We ran LAK on r²SCAN geometries on an In atom (neighbours O at 2.02, 2.06, 2.06 and 2.09 Å; nearest metal Ga at 3.29 Å; 2.39 Å from the defect) at an O vacancy (charge +2; the missing O was bonded to 1 In, 1 Ga and 1 Zn; nearest metals Ga at 2.1 Å, In at 2.4 Å, Zn at 2.4 Å, Zn at 2.8 Å and In at 3.2 Å) in amorphous InGaZnO4 of low density (5.24 g/cm³) (remark: such values missed their lab check, which had only other elements; a learned potential made the glass) and found that its QCC C_Q for In-115 is 370 MHz and its asymmetry η_Q of the quadrupole coupling tensor is 0.10.